{"compound": "Rh₂MnGe", "space_group": "P4/mmm, #123", "method": "r2SCAN meta-GGA", "reflectance (450 nm) [%]": 47, "reflectance (550 nm) [%]": 44, "reflectance (633 nm) [%]": 47, "reflectance (650 nm) [%]": 48}
{"compound": "Sr₂Zn₃In₄Sn", "space_group": "P-4m2, #115", "method": "r2SCAN meta-GGA", "reflectance (450 nm) [%]": 65, "reflectance (550 nm) [%]": 58, "reflectance (633 nm) [%]": 60, "reflectance (650 nm) [%]": 61}
{"compound": "PdPt₅B₃", "space_group": "C2/m, #12", "method": "r2SCAN meta-GGA", "reflectance (450 nm) [%]": 43, "reflectance (550 nm) [%]": 48, "reflectance (633 nm) [%]": 48, "reflectance (650 nm) [%]": 48}
{"compound": "Pd5AuAs2", "space_group": "Immm", "method": "r2SCAN meta-GGA", "reflectance (450 nm) [%]": 46, "reflectance (550 nm) [%]": 56, "reflectance (633 nm) [%]": 63, "reflectance (650 nm) [%]": 63}